First-principles data

W_Sn in rutile tin(IV) oxide (P42/mnm) (q = +2) was studied in PBEsol, where its radial distance R of the 4 nearest O atoms from W equals 1.93 Å, its W–O stretching force constant for the 4 nearest O neighbors equals 9.7 eV/Å², its W–O distance (5th to 6th nearest O atoms) equals 1.96 Å and its W–O stretching force constant for the 5th to 6th nearest O atoms equals 7.0 eV/Å². W on Ga's site in ZnInGaO4 (R3m) (ordered model, charge +3) was studied in PBEsol (remark: its small supercell probably lowers the symmetry), where its radial distance R of the 3 nearest O atoms from W equals 1.83 Å, its W–O stretching force constant for the 3 nearest O neighbors equals 25.5 eV/Å², its W–O distance (4th to 5th nearest O atoms) equals 1.92 Å and its W–O stretching force constant for the 4th to 5th nearest O atoms equals 12.3 eV/Å². W on Hf's site in monoclinic HfO2 (P21/c) (charge +2) was studied in HSE06, where its separation between tungsten and its 7th closest neighboring oxygen atom equals 2.19 Å and its spring constant along the line from tungsten to the 7th closest oxygen atom equals -2.5 eV/Å². Within PBEsol, W_Al in α-aluminum(III) oxide (R-3c) (q = +3) is found to have a radial distance R of the 3 nearest O atoms from W of 1.85 Å, a W–O stretching force constant for the 3 nearest O neighbors of 21.4 eV/Å², a W–O distance (4th to 6th nearest O atoms) of 1.98 Å and a W–O stretching force constant for the 4th to 6th nearest O atoms of 10.0 eV/Å².